Calculated properties

Calculations on a Ti dopant on a vanadium site (Ti<sub>V</sub>) in HfVS<sub>4</sub> [P-3m1, #164] (1-in-6 replacement) with r²SCAN+D3(BJ) yield a substitution energy of -1.62 eV. Calculations on Mg substituting for Sr in Sr2PdAg [P4/mmm] (1 in 16) with r²SCAN+SOC (remark: doubtful: it includes the strain energy of another functional's geometry) yield a substitution energy of 0.42 eV. Calculations on Ba4CoNi3Ga8 [Cm] with PET-OMat-S (machine-learned potential) yield a volume of 22.5 Å³/atom. With hybrid DFT (HSE06), we obtain for the (010) facet of ordered In<sub>0.75</sub>Ga<sub>0.25</sub>P<sub>0.25</sub>Sb<sub>0.75</sub> [Cm, #8] (t<sub>film</sub> = 4.4 Å) a computed band gap of 1.82 eV. With SevenNet-0 (machine-learned potential), we obtain for a P dopant on an O site (PO) in 2H delafossite AgAlO<sub>2</sub> (1-in-16 replacement) a substitution energy of 4.58 eV. With HSEsol, we obtain for a nanosheet of Ta<sub>2</sub>CrS<sub>6</sub> [C2/m, #12] (layer count 1) a largest spin moment on one atom of 2.825 μB. With DFT (r2SCAN), we obtain for Ca<sub>2</sub>Sc<sub>2</sub>Sb<sub>2</sub>P [I4/mmm, #139] a volume of 27.3 Å³/atom. Calculations on neutral Fe on the Ni site (FeNi) in Sr<sub>2</sub>FeNiO<sub>6</sub> [Fm-3m, #225] (cell size N<sub>atoms</sub> = 40) with vdW-DF yield a largest spin moment on one atom of 2.675 μB. Calculations on a neutral vacancy on the Al sublattice (VAl) in Ti<sub>2</sub>RuAl<sub>3</sub> [P6<sub>3</sub>/mmc, #194] (relative to the pure elements, supercell of 36 atoms) with DFT-LDA (remark: doubtful: it includes the strain energy of another functional's geometry) yield a defect formation energy of 2.49 eV. Calculations on the (001) facet of La<sub>5</sub>Pt<sub>2</sub> [C2/c, #15] (t<sub>film</sub> = 7.2 Å) with DFT (r2SCAN) yield a work function of 2.85 eV. With DFT (r2SCAN), we obtain for the (100) facet of BaAg<sub>3</sub>Sn [I4mm, #107] (t<sub>film</sub> = 7.4 Å) a mean distance to the nearest neighbour of 2.880 Å, a distance between the film's outermost nuclei of 5.317 Å and a shortest distance between two atoms of 2.693 Å. With DFT-LDA, we obtain for the (11-20) surface of HgZn2S2Se [R3m] (3.9 Å film) an electron affinity of 3.68 eV.